| crystal | system | method | remark | result |
|---|---|---|---|---|
| gaseous Ge(OH)(dmap)⁻ | doublet, rearranged, anion of: (1-dimethylamino-2-propoxo)(hydroxo)germanium | ωB97X-D3(BJ) | the ion is at best metastable | shortest germanium–oxygen distance 1.871 angstrom; Ge–N interatomic distance 4.386 angstrom |
| gaseous Ge(OH)(OiPr)⁻ | doublet, anion of: hydroxo(isopropoxo)germanium | ωB97X-D3(BJ) | - | minimum center–ligand bond length r(Ge–O) 1.865 angstrom; center-to-ligand d_max(Ge–O) 1.903 angstrom; angle subtended at Ge by two O atoms 91 ° |